DFT results

Compound	Case	Theory	Activation barrier from the adsorbed reactant [eV]
the reaction Ru(CH3NC(CH3)NCH2)(Me-amd)* → Ru(Me-amd)* + CH3NC(CH3)NCH2* on Ru(0001)	Me-amd: N,N'-dimethylacetamidinate	RPBE//rev-vdW-DF2	0.11